SrAlTaO5 [C2/c] / r²SCAN shifted to the HSE06 gap / n(0) 1.87 / ion-clamped dielectric constant 3.50 / n(589 nm) 1.90 / Δn (long-wavelength limit) 0.021 / Δn at 589 nm 0.026 / Abbe number 39
SrHf(PO4)2 [C2/m] / r²SCAN shifted to the HSE06 gap / n(0) 1.66 / ion-clamped dielectric constant 2.77 / n(589 nm) 1.68 / Δn (long-wavelength limit) 0.039 / Δn at 589 nm 0.041 / Abbe number 64
rhombohedral KLi2TlF6 [#146] / r²SCAN shifted to the HSE06 gap / n(0) 1.53 / ion-clamped dielectric constant 2.34 / n(589 nm) 1.55 / Δn (long-wavelength limit) 0.025 / Δn at 589 nm 0.027 / Abbe number 44
tetragonal VO2 [#87] / r²SCAN+U shifted to the HSE06 gap / n(0) 2.30 / ion-clamped dielectric constant 5.31 / n(589 nm) 2.46 / Δn (long-wavelength limit) 0.023 / Δn at 589 nm 0.031 / photon energy at which the direct absorption coefficient reaches 1 μm⁻¹ 2.61 eV [experiment: VO2 (P21/c): refractive index 2.51 (at 630 nm), electronic permittivity 9.7]
trigonal Hf(HPO3)2 [#164] / r²SCAN+rVV10 shifted to the HSE06 gap / n(0) 1.68 / ion-clamped dielectric constant 2.84 / n(589 nm) 1.70 / Δn (long-wavelength limit) 0.058 / Δn at 589 nm 0.060 / Abbe number 57
Ba4Hf3O10 [I4/mmm] / r²SCAN shifted to the HSE06 gap / n(0) 1.99 / ion-clamped dielectric constant 3.96 / n(589 nm) 2.03 / Δn (long-wavelength limit) 0.017 / Δn at 589 nm 0.018 / Abbe number 41
rhombohedral Bi2CoTiO6 [#146] / r²SCAN+U shifted to the HSE06 gap / n(0) 2.44 / ion-clamped dielectric constant 5.95 / n(589 nm) 2.56 / Δn (long-wavelength limit) 0.101 / Δn at 589 nm 0.127 / Abbe number 16
LiTaS3 [C2/m] / r²SCAN shifted to the HSE06 gap / n(0) 3.03 / ion-clamped dielectric constant 9.19 / n(589 nm) 3.96 / Δn (long-wavelength limit) 0.458 / Δn at 589 nm 0.970 / photon energy at which the direct absorption coefficient reaches 1 μm⁻¹ 1.88 eV
orthorhombic BaErCuSe3 [#63] / r²SCAN+rVV10 shifted to the HSE06 gap / n(0) 2.56 / ion-clamped dielectric constant 6.55 / n(589 nm) 2.76 / Δn (long-wavelength limit) 0.073 / Δn at 589 nm 0.090 / photon energy at which the direct absorption coefficient reaches 1 μm⁻¹ 2.50 eV
Na2CaI2Br2 [C2/m] / r²SCAN+rVV10 shifted to the HSE06 gap / n(0) 1.82 / ion-clamped dielectric constant 3.30 / n(589 nm) 1.86 / Δn (long-wavelength limit) 0.056 / Δn at 589 nm 0.065 / Abbe number 27
tetragonal Rb2SnCl2F2 [#139] / r²SCAN+rVV10 shifted to the HSE06 gap / n(0) 1.78 / ion-clamped dielectric constant 3.17 / n(589 nm) 1.85 / Δn (long-wavelength limit) 0.108 / Δn at 589 nm 0.106 / Abbe number 13
NaPu(PO4)2 [C2/m] / r²SCAN shifted to the HSE06 gap / n(0) 1.93 / ion-clamped dielectric constant 3.73 / n(589 nm) 2.22 / Δn (long-wavelength limit) 0.081 / Δn at 589 nm 0.366 / photon energy at which the direct absorption coefficient reaches 1 μm⁻¹ 2.04 eV
monoclinic Rb5InBr6 [#12] / r²SCAN+rVV10 shifted to the HSE06 gap / n(0) 1.72 / ion-clamped dielectric constant 2.95 / n(589 nm) 1.76 / Δn (long-wavelength limit) 0.001 / Δn at 589 nm 0.001 / Abbe number 22
triclinic C16H10Cl4O6Zn [#2] / r²SCAN+rVV10 shifted to the HSE06 gap / n(0) 1.76 / ion-clamped dielectric constant 3.09 / n(589 nm) 1.80 / Δn (long-wavelength limit) 0.187 / Δn at 589 nm 0.208 / Abbe number 26
tetragonal Ir4Ge5 [#116] / r²SCAN shifted to the HSE06 gap / n(0) 4.93 / ion-clamped dielectric constant 24.3 / n(589 nm) 4.82 / Δn (long-wavelength limit) 0.129 / Δn at 589 nm 0.506 / photon energy at which the direct absorption coefficient reaches 1 μm⁻¹ 0.49 eV
orthorhombic Sm2PuN4 [#55] / r²SCAN shifted to the HSE06 gap / n(0) 2.97 / ion-clamped dielectric constant 8.82 / n(589 nm) 4.45 / Δn (long-wavelength limit) 0.395 / Δn at 589 nm 3.416 / photon energy at which the direct absorption coefficient reaches 1 μm⁻¹ 2.07 eV
Pb2MgCl6 [P42/mnm] / r²SCAN+rVV10 shifted to the HSE06 gap / n(0) 1.93 / ion-clamped dielectric constant 3.72 / n(589 nm) 1.99 / Δn (long-wavelength limit) 0.049 / Δn at 589 nm 0.052 / Abbe number 23
monoclinic ZnIn2Te2S2 [#5] / r²SCAN+rVV10 shifted to the HSE06 gap / n(0) 2.69 / ion-clamped dielectric constant 7.22 / n(589 nm) 3.09 / Δn (long-wavelength limit) 0.186 / Δn at 589 nm 0.220 / photon energy at which the direct absorption coefficient reaches 1 μm⁻¹ 1.88 eV
orthorhombic KMoF6 [#71] / r²SCAN+U shifted to the HSE06 gap / n(0) 1.41 / ion-clamped dielectric constant 1.99 / n(589 nm) 1.43 / Δn (long-wavelength limit) 0.012 / Δn at 589 nm 0.010 / photon energy at which the direct absorption coefficient reaches 1 μm⁻¹ 5.75 eV
Mn3Si3O10 [C2/c] / r²SCAN+U shifted to the HSE06 gap / n(0) 1.80 / ion-clamped dielectric constant 3.25 / n(589 nm) 1.85 / Δn (long-wavelength limit) 0.132 / Δn at 589 nm 0.154 / Abbe number 19
rhombohedral CsTl(BH4)2 [#166] / r²SCAN shifted to the HSE06 gap / n(0) 1.69 / ion-clamped dielectric constant 2.86 / n(589 nm) 1.72 / Δn (long-wavelength limit) 0.013 / Δn at 589 nm 0.014 / Abbe number 32
triclinic IrSe2 [#2] / r²SCAN+rVV10 shifted to the HSE06 gap / n(0) 3.77 / ion-clamped dielectric constant 14.2 / n(589 nm) 4.40 / Δn (long-wavelength limit) 0.729 / Δn at 589 nm 1.779 / photon energy at which the direct absorption coefficient reaches 1 μm⁻¹ 1.07 eV
orthorhombic Li3RhH4 [#63] / r²SCAN shifted to the HSE06 gap / n(0) 3.23 / ion-clamped dielectric constant 10.4 / Δn (long-wavelength limit) 2.459 / Δn at 589 nm 1.548 / photon energy at which the direct absorption coefficient reaches 1 μm⁻¹ 1.15 eV / calculated excess of the optical onset over the energy gap 0.13 eV
hexagonal In2Te3 [#169] / r²SCAN+rVV10 shifted to the HSE06 gap / n(0) 3.00 / ion-clamped dielectric constant 9.00 / n(589 nm) 3.78 / Δn (long-wavelength limit) 0.168 / Δn at 589 nm 0.413 / photon energy at which the direct absorption coefficient reaches 1 μm⁻¹ 1.85 eV